Crystal	Space group	Method	Calculated band gap [eV]
FrCeAgS3	Cmcm	DFT-HSE06	1.80
KNaBeBr4	P21/m, No. 11	DFT-HSE06	5.61